Simulation summary

- indium vacancy with 3 incorporated hydrogen atoms near the interface of amorphous HfO<sub>2</sub> on amorphous In<sub>2</sub>O<sub>3</sub>, distance from interface 1 into the amorphous In<sub>2</sub>O<sub>3</sub>: 3.0 Å: HISS (remark: one site in one model; includes a wider rearrangement of the stack; an unsure charge correction; the same calculation in HSE06 missed its lab check) +6/+2 CTL referenced to the VBM of amorphous In<sub>2</sub>O<sub>3</sub> 1.81 eV
- zinc-blende SiGe (F-43m), Au on Si's site, an ordered alloy, net spin 0 μB at charge -1 and 1 μB at charge -2: DD-r2SCAN (remark: the spin is unsure; the same atoms are lower as another defect; such values missed their lab check) lattice relaxation energy in charge state -1, starting from the relaxed structure of charge state -2 0.09 eV, Huang-Rhys parameter for charge state -1, from the relaxed geometry of charge state -2 6.4, effective phonon energy ħΩ in charge state -1, along the -1/-2 configuration coordinate 15 meV, lattice relaxation energy in charge state -2, starting from the relaxed structure of charge state -1 0.09 eV, Huang-Rhys parameter for charge state -2, from the relaxed geometry of charge state -1 6.5, effective phonon energy ħΩ in charge state -2, along the -1/-2 configuration coordinate 15 meV
- cubic ruthenium aluminide (Pm-3m, no. 221), freestanding (111) thin film (t = 1.12 nm), 13-atomic-layer slab, Al termination on both surfaces, ordered F overlayer adsorbed on the upper one at a coverage of 6.5 atoms/nm², 300 K, current ∥ [10-1]: r²SCAN (remark: not checked against measurements) ballistic conductance per unit width for a Fermi level shift of -0.2 eV 12.2 G₀/nm, ballistic conductance per unit width for a Fermi level shift of -0.1 eV 11.7 G₀/nm, ballistic conductance per unit width for a Fermi level shift of +0.1 eV 9.46 G₀/nm, ballistic conductance per unit width for a Fermi level shift of +0.2 eV 8.72 G₀/nm
- MgZnO2 (Pmc21) with Nb on 12.5% of the Mg sites (2.6×10²¹ cm⁻³), ordered alloy, periodic array of neutral dopants, at the undoped r2SCAN lattice, no spin-orbit coupling: TASK on r2SCAN geometries (remark: the same calculation in HSE06 missed its lab check) optical effective mass along a of the undoped host in the rigid-band approximation at the same electron concentration 0.585 m0, conductivity effective mass along b for the undoped host with rigid bands filled to the same electron concentration 0.621 m0, conductivity effective mass along c (pristine host, rigid-band model, same electron density) 0.593 m0
- monoclinic hafnium oxide (P2<sub>1</sub>/c, no. 14), nearest-neighbor N<sub>O</sub>–N<sub>O</sub> pair, on O bonded to 3 Hf at 2.08 Å on average and O bonded to 3 Hf at 2.08 Å on average, magnetization 1 μB per cell at charge +1 and 0 μB per cell at charge 0: r²SCAN (remark: it has rearranged away from the named sites; one charge is never the lowest (negative U); this method missed its lab check) ε(+/0) − E<sub>v</sub> 2.17 eV, E<sub>c</sub> − ε(+/0) 2.42 eV
- zinc-blende ZnS, Sc<sub>Zn</sub>, M<sub>tot</sub> = 0 μ_B at q = +1, M<sub>tot</sub> = 1 μ_B at q = 0: r²SCAN (remark: such energies were too low in their lab check) vertical optical transition energy for electron ionization at q = 0 0.37 eV, vertical photoluminescence energy for hole capture at charge 0 2.34 eV
- AlH(CH<sub>3</sub>)<sub>2</sub>Cl* → AlH(CH<sub>3</sub>)<sub>2</sub>* + Cl* on θ-CuAl<sub>2</sub>(101) (Al/Cu-terminated): harmonic transition-state theory on RPBE//rev-vdW-DF2 (remark: a bond is so stretched that an adsorbate may be little more than its pieces) log10(k<sub>1</sub>/s⁻¹), forward step, T = 200 °C 9.6, log10(k<sub>1</sub>/s⁻¹), forward step, T = 300 °C 10.2, log10(k<sub>1</sub>/s⁻¹), forward step, T = 400 °C 10.5
- surface reaction Mo(C<sub>6</sub>H<sub>6</sub>)(CO)<sub>3</sub>(ads) → Mo(C<sub>6</sub>H<sub>6</sub>)(CO)<sub>2</sub>(ads) + CO(ads) on NH-covered Mo(110) (9.1 NH per nm²), A = 1.75 nm²: RPBE//rev-vdW-DF2 (remark: the layer rearranges into a lower form than its reference; the barrier may be too high, as the path starts above the reactants' lowest state; counts from the reactant's rearranged layer; the top may be too high, as its layer is in a higher form than the reactant's) activation energy from the adsorbed reactant 1.22 eV
- aluminum nitride, Ni<sub>Al</sub>, charge 0, spin 3/2, about C3v symmetry, nucleus: N with 4 Al at 1.89 to 1.90 Å, 4.78 Å from the atom with the most spin, mean of 9 alike: r2SCAN on HSE06 geometries (remark: in a test radical the isotropic part was over 25% off the all-electron value) isotropic hyperfine parameter A<sub>iso</sub> of ¹⁴N 0.60 MHz, dipolar hyperfine coupling T of ¹⁴N (A∥ = A<sub>iso</sub> + 2T) 0.24 MHz
- the reaction H2* → 2 H* on Rh(211) precovered with 2.2 hfac per nm², 1.78 nm² cell, hfac: hexafluoroacetylacetonate: rev-vdW-DF2 (remark: the search may have missed a lower arrangement of the layer) H–H separation in the transition state of the bond undergoing scission 1.08 angstrom, TS imaginary mode frequency with a frozen slab (absolute value) 545 1/cm, net adsorbate charge at the transition state from Bader analysis 0.02 e, zero-point energy contribution to the forward activation barrier -0.07 eV
- SiH<sub>2</sub>OC(CH<sub>3</sub>)(CHC(CH<sub>3</sub>)(O))* → acac* + SiH<sub>2</sub>* on Co/Si-terminated CoSi<sub>2</sub>(110), acac: acetylacetonate: rev-vdW-DF2 (remark: not checked against measurements) energy change of the surface reaction, each species adsorbed on its own 0.26 eV
- BN (F-43m), Ni on B's site, charge -1, spin 1, about Cs symmetry, nucleus: Ni with 4 N at 1.81 to 1.82 Å, part of the defect and with the most spin: PBEsol on HSE06 geometries (remark: not checked against measurements) NQCC of ⁶¹Ni -61.4 MHz
- Ta(CH3O)4(NH) adsorbed on N-terminated ε-TaN(10-11): rev-vdW-DF2 closest Ta(ads)–N(surf) contact 2.08 angstrom, shortest adsorbate-surface Ta-Ta bond length 2.88 angstrom, closest O(ads)–Ta(surf) contact 2.05 angstrom, closest N(ads)–Ta(surf) contact 2.17 angstrom, longest Ta–O bond in the adsorbed species 2.24 angstrom, longest C–O bond in the adsorbed species 1.44 angstrom
- La<sub>2</sub>Si<sub>2</sub>O<sub>7</sub> glass, reaction La-O + HCl → La-Cl + H-O of one molecule with one La-O bond, reaction at one typical 2.46 Å bond, where the attacked La has 6 O ligands and the departing O binds 1 Si and 2 La at 120° and 132° to that bond: r2SCAN+rVV10 (remark: this method missed its lab check on reaction energies; a learned potential made the glass; other bonds change too; the search is unsure in glasses with a metal; the molecule falls apart with no barrier) ΔE<sub>r</sub> with respect to the isolated gas molecule and the empty glass host (exothermic if < 0) -0.15 eV
- ferroelectric LiNbO3 (R3c), interstitial F: HSE (remark: this charge state isn't settled) closest fluorine–lithium distance, charge state +7 1.94 angstrom, closest fluorine–lithium distance, charge state +6 1.91 angstrom, closest fluorine–lithium distance, charge state -1 1.84 angstrom, closest fluorine–lithium distance, charge state -3 1.84 angstrom
- α-cristobalite SiO<sub>2</sub>(101) at a hydroxyl coverage of 4.9 nm⁻² (one OH per silanol Si), reaction O-Ge(OMe)3* + Te(SiMe3)2 → O-Ge(OMe)2(Te(SiMe3))* + SiMe3(OMe) (ligand swap with a co-reactant; following O-H* + Ge(OMe)4 → O-Ge(OMe)3* + MeOH; the grafted Ge is bonded to one O of the surface), simulation cell of area 1.63 nm²: RPBE//r2SCAN+rVV10 (remark: not checked against measurements) binding energy of the reactant to the surface (negative if bound) 0.52 eV, overall reaction energy ΔE (isolated reactants → isolated products) -0.58 eV, net energy change from isolated reactants to isolated products at the most favorable site examined -0.60 eV, energy of the adsorbed products relative to the separated reactants, prior to desorption -0.26 eV, gaseous product desorption energy -0.32 eV
- tetragonal Ru<sub>2</sub>Al<sub>3</sub> (I4/mmm, no. 139), Hf diffusion via vacancies, from substitutional Hf on the Ru sublattice plus an Ru vacancy, the most stable pair having Hf on an Al site: PBEsol on r2SCAN geometries (remark: not checked against measurements; an upper bound; activation energies built on it missed their lab check) in-plane migration barrier, (001) plane 3.16 eV, upper limit on the migration energy for diffusion in all three dimensions 6.85 eV, highest transition-state energy among the impurity hops, referenced to the ground-state impurity–vacancy complex 1.74 eV
- β-Si<sub>3</sub>N<sub>4</sub>(0001) with NH<sub>2</sub> and NH coverages of 6.0 and 6.0 nm⁻², loss peak (mostly the N-H stretch of weakly hydrogen-bonded NH bonded to two Si) in the infrared difference spectrum (after less before, reacting groups only, field normal to the surface, 20 cm-1 line width) of the step N-H* + HfI4 → N-HfI3* + HI, simulation cell of 1.5 nm²: r2SCAN+rVV10 (remark: not checked against measurements; the product may have lower forms) lost infrared intensity, normalised to one cell and quoted for a single line of matching height 30 km/mol
- sapphire (alumina), nearest-neighbor Y<sub>Al</sub>–C<sub>O</sub> pair, q = 0, S = 1, approximate C1 symmetry: r2SCAN on HSE06 geometries total spin-up minus spin-down population of the Al atoms 0.11 electrons, total spin-up minus spin-down population of the C atoms 1.47 electrons, total spin-up minus spin-down population of the O atoms 0.35 electrons, total spin-up minus spin-down population of the Y atoms 0.07 electrons
- R3m InGaZnO<sub>4</sub> with 11.1% of the Zn atoms replaced by As (1.4×10²¹ cm⁻³), crystal whose Ga and Zn sit in distinct layers, charge-neutral dopants in a periodic supercell, lattice of the undoped host from r2SCAN, local symmetry 1, spin-orbit omitted: LAK on r2SCAN geometries (remark: not checked against measurements; another form is close in energy, and other methods may prefer it) calculated center of gravity of the in-gap impurity band relative to the valence-band maximum 0.87 eV, calculated lowest energy of the dopant-induced band in the gap, referenced to the top of the valence band 0.65 eV, calculated E<sub>max</sub>(in-gap impurity band) − E<sub>v</sub> 0.93 eV, fractional occupation of the impurity band in the band gap 100 %, dopant (As) contribution to the in-gap defect band 19 %, combined contribution of the sites adjacent to the As dopant to the in-gap defect band 60 %
- adsorbate-free Pd (111) facet, surface Pd atom (bonded to H and 9 Pd; level with the adsorbate-free surface's top heavy atom; one of 6 alike) beside reacted SiH3(NiPr2) (split into C6H14NSi (on Pd) and 3 × H (on Pd)), adsorbed at a surface density of 0.95 × 10¹⁴ per cm²: r2SCAN on r2SCAN+rVV10 geometries (remark: other products may be lower) initial-state Bader charge of Pd (no core hole) -0.02 e, QTAIM charge of Pd in the presence of the core hole, including the hole's charge 0.18 e, spread of initial-state Pd 3d5/2 binding-energy shifts over like sites (maximum minus minimum) 0.11 eV
- O diffusing outward at the Ru(10-11) surface, adsorbate density 4.5 O nm⁻² (3/cell), subsurface-to-surface path of the weakest-bound atom between its lowest-energy sites, initial depth up to 2.15 Å, remaining adsorbates on the surface: BEEF-vdW on rescaled rev-vdW-DF2 geometries (remark: not checked against measurements) E<sub>a</sub> (overall, without ZPE) 0.29 eV
- amorphous mixed oxide of indium, gallium and zinc in the atomic proportions 2:1:2, O atom (of a hydroxyl; neighbours Zn at 1.98 Å (which has 4 O), In at 2.31 Å (5 O), In at 2.49 Å (5 O); H at 0.978 Å; 0.98 Å from the defect) at interstitial H (charge -1; as a hydroxyl; nearest metals Zn at 2.4 Å, In at 2.5 Å, Zn at 2.7 Å, In at 2.9 Å and In at 3.0 Å): LAK on r2SCAN geometries (remark: such values missed their lab check; a learned potential made the glass; it may ionize in a larger cell; metals trap two of the electrons, and in HSE06 such forms are almost never as stable as charge +1) ¹⁷O quadrupole coupling constant (C_Q) -5.54 MHz, quadrupolar asymmetry parameter η<sub>Q</sub> 0.18
- triclinic Ge<sub>4</sub>SeS<sub>3</sub> (P-1, no. 2), Pb<sub>Ge</sub>, ordered alloy, site 2i, nearest neighbors S ×3, mean distance 2.44 Å, μ set to pure-element values: r2SCAN+rVV10 with HSE06 band edges (remark: not checked against measurements) formation energy with the Fermi level at midgap -0.72 eV, favored charge state for the Fermi level at the gap center 0.00 e